DFT results

PET-OMat-S (machine-learned potential) predicts that TaTi3Si4 in Pmmm (-0.5% biaxial strain in the (100) plane) has an energy relative to the unstrained cell of 0.392 meV/atom and a mean in-plane stress, positive in tension of -0.862 GPa. DFT (PBEsol) gives Al1 In1 O3 in No. 155 (+2.25% [0001] uniaxial strain, lateral dimensions fixed) an energy relative to the unstrained cell of 4.556 meV/atom and a uniaxial stress, positive in tension of 6.458 GPa. PET-OMat-S (machine-learned potential) predicts that YCo3 in R-3m (-2.4% biaxial strain in the (0001) plane) has an energy relative to the unstrained cell of 10.91 meV/atom and a mean in-plane stress, positive in tension of -5.527 GPa. DFT (PBEsol) predicts that wurtzite MgO in P63mc (+3.38% shear strain between [1-100] and [11-20]) has an energy relative to the unstrained cell of 1.959 meV/atom and a shear stress of 1.520 GPa. PET-MAD-S 1.6 (machine-learned potential) predicts that Pd1 Si2 Zr1 in No. 31 (+2% uniaxial strain parallel to [001]) has an energy relative to the unstrained cell of 3.724 meV/atom and a uniaxial stress, positive in tension of 3.800 GPa. DFT (PBE) gives ordered AlSb0.5As0.5 in No. 160 (-2.4% biaxial strain parallel to (0001)) an energy relative to the unstrained cell of 12.57 meV/atom and a mean in-plane stress, positive in tension of -3.216 GPa. DFT (PBE) gives cubic perovskite BaRuO3 in Pm-3m (+1.5% shear strain between [110] and [001]) (remark: doubtful) an energy relative to the unstrained cell of 0.819 meV/atom and a shear stress of 1.292 GPa. PBE+U gives Ca3ZnF8 in Cmmm (-3.6% biaxial strain in the (100) plane, other dimensions held) (remark: doubtful: it includes the strain energy of another functional's geometry) an energy relative to the unstrained cell of 42.48 meV/atom.